Calculated properties

[PBE] GaIn2BiO6 [R3, No. 146]: lattice parameter a = 5.574 Å, lattice parameter c = 14.60 Å, calculated density = 7.663 g cm⁻³, mean nearest-neighbor separation = 2.104 Å
[TPSS] PdCo2 [P4/mmm, No. 123]: density of electronic states g(E) within roughly 0.2 eV on either side of the Fermi level = 1.219 states/eV per atom, average Fermi velocity = 2.720 10⁵ m/s, spin polarisation of the electronic states near the Fermi level = -78.32 %, largest single-site spin moment (m_max) = 2.052 Bohr magnetons
[PBEsol] KRbVF6 [F-43m]: density of electronic states g(E) within roughly 0.2 eV on either side of the Fermi level = 0.840 states/eV per atom, spin polarisation of the electronic states near the Fermi level = 100 %, largest single-site spin moment (m_max) = 0.951 Bohr magnetons
[PBEsol] Ge9Si [R3m, No. 160], (0001) biaxial strain, ε = -0.5%: mean atomic volume = 22.3 Å³/atom
[vdW-DF-C09] TaMo2ReS8 [Pmm2], -0.5% biaxial strain in the (010) plane: density of electronic states g(E) within roughly 0.4 eV on either side of the Fermi level = 0.376 states/eV per atom
[HSE03] Sc2Ge2Se5 [P-3m1]: calculated E_gap = 1.07 eV
[PBEsol] MoZrCaO6 [P312, No. 149]: frequency of the lowest Γ-point optical mode (negative values denote imaginary frequencies) = -55.34 cm^-1, mean clamped-ion dielectric constant = 4.902, zero-frequency electronic refractive index (directional average) = 2.214, n_e − n_o = -0.416
[MACE-MPA-0 (machine-learned potential)] boron subphosphide (B6P) [R-3m, No. 166]: enthalpy of formation = -0.19 eV per atom [experiment: formation enthalpy = -129.7 kJ/mol (298 K, from white phosphorus; uncertainty up to 25 kcal/mol; assumed Debye temperature used, vapour equilibrium)]